{"compound": "Cu2 Pd1 Pt1", "space_group": "C2/m", "method": "GGA-PBE", "remark": "without LO-TO splitting", "highest Γ-point phonon frequency [cm^-1]": 233}
{"compound": "K1 La1 O6 Zr2", "space_group": "I-42m", "method": "AM05", "ΔEf [eV/atom]": -3.33}
{"compound": "delta′-niobium nitride", "system": "(10-10) facet, 7.7 Å thick film", "method": "GGA-PBE", "surface energy γ [J/m²]": 2.15}
{"compound": "Ga1 Nb1 S2 Se2", "space_group": "Pm", "system": "2D form, thickness 1 layer", "method": "r2SCAN+D3(BJ)", "ΔEf [eV/atom]": -0.70}